Calculated properties

Task: estimate the transition-state theory on HSE06-D3(BJ)//r²SCAN+rVV10 with a ωB97M-V cluster correction result for the reaction Si2H6(g) → Si2H5* + H* (dissociative adsorption) at two bonded surface atoms (bare Si and bare Si) on H-terminated Si(110) except at the reaction site (1.25 nm² cell) (remark: r2SCAN+rVV10 missed its lab check on barriers).
Answer: log rate (base 10, s⁻¹ per free site) with the gas at 1 Torr as the initial state, at 400 °C 2.1, log rate (base 10, s⁻¹ per free site) with the gas at 1 Torr as the initial state, at 600 °C 2.0, log rate (base 10, s⁻¹ per free site) with the gas at 1 Torr as the initial state, at 800 °C 2.0, log rate (base 10, s⁻¹ per free site) with the gas at 1 Torr as the initial state, at 1000 °C 2.0, log10 k (s⁻¹) for barrier crossing from the adsorbed state, 400 °C 9.2 and log10 k (s⁻¹) for barrier crossing from the adsorbed state, 600 °C 9.9